DFT results

Compound, Case, Theory, Remark, Result
α-cristobalite SiO2(101) with 4.9 single silanols per nm², "reaction O-H* + BF3 → O-BF2* + HF (first ligand exchange), 1.63 nm² cell", r²SCAN+rVV10, this method missed its lab check on barriers, activation energy from the adsorbed state 0.60 eV; relative energy of the TS (separated reactants = 0) -0.09 eV; backward activation energy from the adsorbed product complex 0.54 eV; effective barrier with desorption included (largest climb from any state to a later one along the reaction path) 0.68 eV
"OH/H-terminated Si(100)-(2×1), one of each per dimer, with all OH groups on the same side of the dimer row", "reaction O-H* + Sn(NMe2)4 → O-Sn(NMe2)3* + HNMe2 (first ligand exchange), surface cell area 1.18 nm²", rev-vdW-DF2//r²SCAN+rVV10, r2SCAN+rVV10 missed its lab check on barriers; a lower path may exist, "activation energy from the adsorbed state 0.10 eV; saddle-point energy relative to the separated reactants -1.10 eV; backward barrier from the adsorbed products 0.61 eV; overall reaction barrier, maximum energy rise from any state to a subsequent state, including product desorption 0.47 eV"
β-Si3N4(0001) with 6.0 NH2 and 6.0 NH per nm², "reaction N-H* + GeMe4 → N-GeMe3* + CH4 (first ligand exchange), 1.50 nm² cell", HSE06-D3(BJ)//r²SCAN+rVV10, r2SCAN+rVV10 missed its lab check on barriers, activation energy from the adsorbed state 2.48 eV; relative energy of the TS (separated reactants = 0) 1.99 eV; backward activation energy from the adsorbed product complex 2.84 eV; effective barrier with desorption included (largest climb from any state to a later one along the reaction path) 2.48 eV
"Ge(111), with one F on each top Ge atom", "etch step (*Ge)GeF3 + F(g) → *Ge• + GeF4(g) (F• breaking the last Ge-Ge back bond; once the site has reacted with 2 F2), 1.25 nm² cell", r²SCAN+rVV10, this method missed its lab check on barriers; an adsorbed atom starts beneath the surface; no saddle was found; semilocal DFT tends to lower or remove radicals' barriers, activation energy from the initial state 0.00 eV